Computed values

Q: What does r2SCAN meta-GGA give for an In atom (bonded to 5 O; 3.85 Å from the defect) at an O vacancy holding one H (charge +1; as H on metal; the missing O was bonded to 1 In and 2 Ga; nearest metals Ga at 1.7 Å, Ga at 2.1 Å, In at 2.5 Å, Ga at 3.0 Å and Zn at 3.6 Å) in amorphous mixed oxide of indium, gallium and zinc in the atomic proportions 3:2:1 (remark: not checked against measurements; a learned potential made the glass; without the cell's charged background, about 0.2 eV higher per unit of positive charge; with the core hole its sign may differ)?
A: The In 1s XPS binding energy shift (initial-state approximation) referenced to the mean of all In sites in the defect-free film is -0.30 eV and the initial-state ΔBE(In 1s) vs. the same atom without the defect is -0.18 eV.

Task: estimate the r2SCAN meta-GGA result for an In atom (bonded to 6 O; 3.79 Å from the defect) at two interstitial H from a split H2 (charge 0; as one H on metal and a hydroxyl; the metals nearest to either H are In at 1.9 Å, In at 2.0 Å, In at 2.5 Å, In at 2.6 Å and In at 2.7 Å) in amorphous In-Ga-Zn oxide (In:Ga:Zn = 10:1:1) (remark: not checked against measurements; a learned potential made the glass; with the core hole its sign may differ).
Answer: In 1s XPS binding energy shift (initial-state approximation) referenced to the mean of all In sites in the defect-free film -0.43 eV and initial-state ΔBE(In 1s) vs. the same atom without the defect 0.15 eV

Q: What does r2SCAN meta-GGA give for an In atom (bonded to 6 O; 3.72 Å from the defect) at an O vacancy with one H 3.7 Å away (charge -1; as H on metal; the missing O was bonded to 1 In and 2 Zn; the metals nearest to the vacant site are Zn at 1.7 Å, In at 1.8 Å, Zn at 1.8 Å, Zn at 3.0 Å and In at 3.4 Å) in In-Zn-O in the amorphous phase (In:Zn at. ratio 2:1) (remark: not checked against measurements; a learned potential made the glass; it may ionize in a larger cell; metals trap two of the electrons, and in HSE06 such forms are almost never as stable as charge +1; without the cell's charged background, about 0.2 eV higher per unit of positive charge; with the core hole its sign may differ)?
A: The In 1s XPS binding energy shift (initial-state approximation) referenced to the mean of all In sites in the defect-free film is -0.40 eV and the initial-state ΔBE(In 1s) vs. the same atom without the defect is 0.00 eV.

Task: estimate the r2SCAN meta-GGA result for an In atom (bonded to 4 O; 2.88 Å from the defect) at interstitial H (charge -1; as H on metal; nearest metals Ga at 1.5 Å, Ga at 2.5 Å, Ga at 2.7 Å, In at 2.9 Å and In at 3.2 Å) in amorphous mixed oxide of indium, gallium and zinc in the atomic proportions 2:3:1 (remark: not checked against measurements; a learned potential made the glass; usually not the lowest form at this charge; without the cell's charged background, about 0.2 eV higher per unit of positive charge; with the core hole its sign may differ).
Answer: In 1s XPS binding energy shift (initial-state approximation) referenced to the mean of all In sites in the defect-free film 0.19 eV and initial-state ΔBE(In 1s) vs. the same atom without the defect 0.10 eV

Task: estimate the r2SCAN meta-GGA result for an In atom (bonded to 6 O; 3.72 Å from the defect) at an O vacancy holding one H (charge +1; as H on metal; the missing O was bonded to 4 In; nearest metals In at 2.1 Å, In at 2.3 Å, In at 2.3 Å, In at 2.5 Å and In at 3.1 Å) in amorphous In-Ga-Zn oxide (In:Ga:Zn = 3:1:1) (remark: not checked against measurements; a learned potential made the glass; without the cell's charged background, about 0.2 eV higher per unit of positive charge; with the core hole its sign may differ).
Answer: In 1s XPS binding energy shift (initial-state approximation) referenced to the mean of all In sites in the defect-free film -0.25 eV and initial-state ΔBE(In 1s) vs. the same atom without the defect 0.11 eV

Q: What does r2SCAN meta-GGA give for an In atom (bonded to 6 O; 3.12 Å from the defect) at an O vacancy holding two H (charge +2; as one H on metal and a hydroxyl; the missing O was bonded to 2 In and 2 Ga; nearest metals Ga at 1.8 Å, Ga at 1.9 Å, In at 2.7 Å, In at 3.2 Å and Ga at 3.5 Å) in In-Ga-O in the amorphous phase (In:Ga at. ratio 2:1) (remark: not checked against measurements; a learned potential made the glass; includes a lasting rearrangement of the glass; without the cell's charged background, about 0.2 eV higher per unit of positive charge; with the core hole its sign may differ)?
A: The In 1s XPS binding energy shift (initial-state approximation) referenced to the mean of all In sites in the defect-free film is 0.27 eV and the initial-state ΔBE(In 1s) vs. the same atom without the defect is 0.05 eV.

Q: What does r2SCAN meta-GGA give for an In atom (bonded to 6 O; 2.63 Å from the defect) at interstitial H (charge -1; as a hydroxyl; nearest metals Zn at 2.4 Å, Zn at 2.4 Å, In at 2.6 Å, Zn at 2.7 Å and In at 2.9 Å) in In-Zn-O in the amorphous phase (In:Zn at. ratio 1:5) (remark: not checked against measurements; a learned potential made the glass; it may ionize in a larger cell; metals trap two of the electrons, and in HSE06 such forms are almost never as stable as charge +1; without the cell's charged background, about 0.2 eV higher per unit of positive charge; with the core hole its sign may differ)?
A: The In 1s XPS binding energy shift (initial-state approximation) referenced to the mean of all In sites in the defect-free film is 0.33 eV and the initial-state ΔBE(In 1s) vs. the same atom without the defect is 0.32 eV.

Q: What does r2SCAN meta-GGA give for an In atom (bonded to 6 O; to 5 O without the defect; 3.51 Å from the defect) at an O vacancy holding one H (charge +1; as H on metal; the missing O was bonded to 3 In; nearest metals In at 2.1 Å, In at 2.2 Å, In at 2.3 Å, In at 3.1 Å and In at 3.2 Å) in amorphous In2O3 (remark: not checked against measurements; a learned potential made the glass; without the cell's charged background, about 0.2 eV higher per unit of positive charge; with the core hole its sign may differ)?
A: The In 1s XPS binding energy shift (initial-state approximation) referenced to the mean of all In sites in the defect-free film is -0.51 eV and the initial-state ΔBE(In 1s) vs. the same atom without the defect is -0.26 eV.

Q: What does r2SCAN meta-GGA give for an In atom (with a share of the trapped electrons; neighbours O at 2.15, 2.16, 2.21, 2.34 and 2.35 Å; nearest metal In at 2.86 Å; 2.86 Å from the defect) at interstitial H (charge -1; as a hydroxyl; nearest metals Zn at 2.2 Å, Zn at 2.2 Å, Zn at 2.6 Å, In at 2.7 Å and In at 2.9 Å) in In-Zn-O in the amorphous phase (In:Zn at. ratio 1:2) (remark: not checked against measurements; a learned potential made the glass; it may ionize in a larger cell; metals trap two of the electrons, and in HSE06 such forms are almost never as stable as charge +1; without the cell's charged background, about 0.2 eV higher per unit of positive charge; with the core hole its sign may differ)?
A: The In 1s XPS binding energy shift (initial-state approximation) referenced to the mean of all In sites in the defect-free film is 0.33 eV and the initial-state ΔBE(In 1s) vs. the same atom without the defect is 0.19 eV.

Q: What does r2SCAN meta-GGA give for an In atom (bonded to 4 O and 1 H; to 5 O without the defect; 1.67 Å from the defect) at an O vacancy holding one H (charge -1; as H on metal; the missing O was bonded to 3 In and 1 Zn; nearest metals In at 1.7 Å, Zn at 1.7 Å, In at 2.1 Å, In at 2.5 Å and Ga at 3.6 Å) in amorphous InGaZnO₄ (a-InGaZnO₄) (remark: not checked against measurements; a learned potential made the glass; it may ionize in a larger cell; metals trap two of the electrons, and in HSE06 such forms are almost never as stable as charge +1; without the cell's charged background, about 0.2 eV higher per unit of positive charge; with the core hole its sign may differ)?
A: The In 1s XPS binding energy shift (initial-state approximation) referenced to the mean of all In sites in the defect-free film is 0.71 eV and the initial-state ΔBE(In 1s) vs. the same atom without the defect is 0.45 eV.